Simulation summary

When Ir-193 Moessbauer spectrometry of Sc8IrGa2 (C2/m) is calculated with r2SCAN, the Mössbauer quadrupole splitting of iridium is 2.65 mm/s, the iridium electric field gradient (Vzz) is 15.5 ×10²¹ V/m² and the Ir quadrupolar asymmetry parameter ηQ is 0.83.

When Au-197 Moessbauer spectrometry of Pd5Au2Bi (I4/mmm) is calculated with r2SCAN, the Mössbauer quadrupole splitting of gold is 0.26 mm/s, the gold electric field gradient (Vzz) is 2.42 ×10²¹ V/m² and the Au quadrupolar asymmetry parameter ηQ is 0.00.